First-principles data

Within PBEsol, Cu$_2$MnSiSe$_4$ (No. 121) (remark: doubtful) is found to have an electron effective mass of 1.63 mₑ.

A sheet of As5P was studied in HSE06, where its calculated minimum vertical band gap equals 0.837 eV.